Formula & Space group & Method & Result \\
\hline
OsMo2Te4 & P-1 & HSE06 & calculated least direct gap 0.89 eV \\
ScTeS & P-1 & HSE06 & calculated least direct gap 1.13 eV \\
Ge2N3H & P-3 & HSE06 & calculated least direct gap 4.10 eV \\
MnSiN2 & P41212 & HSE06 & calculated least direct gap 4.28 eV \\
pyrite-type MgTe$_{2}$ & - & HSE06 & calculated least direct gap 1.84 eV \\
Zn$_{2}$Te$_{7}$O$_{16}$ & C2 & HSE06 & calculated least direct gap 4.43 eV; calculated band gap with spin-orbit coupling 4.28 eV; density 4.99 g/cm³; energy above competing phases 66 meV/atom \\
BaBiCuTe3 & Pnma & HSE06 & calculated least direct gap 1.24 eV; calculated band gap with spin-orbit coupling 0.60 eV; density 6.72 g/cm³; energy above competing phases 19 meV/atom \\
Th$_{2}$CaO$_{5}$ & P2$_{1}$/c & HSE06 & calculated least direct gap 5.67 eV; calculated band gap with spin-orbit coupling 5.54 eV; density 8.18 g/cm³; energy above competing phases 151 meV/atom \\